* barium nickel iridium germanide (BaNiIrGe2) (I-4m2, No. 119): r²SCAN position of the reflectivity dip 460 nm, reflectance at the dip minimum 37 %